Simulation summary

Task: estimate the r2SCAN on HSE06 geometries result for a N_Ge-C_Ge pair in Ge (germanium) (at the measured lattice, charge -2, spin 1/2, about C1 symmetry, nucleus: Ge with 3 Ge at 2.49 to 2.54 Å, 3.22 Å from the atom with the most spin) (remark: probably depends on the cell's size; rough, as it's sensitive to the k-mesh; the isotropic part lacks core polarization).
Answer: ⁷³Ge isotropic HF parameter a -135 MHz and b(⁷³Ge) (hyperfine tensor with A∥ = a + 2b) -5.11 MHz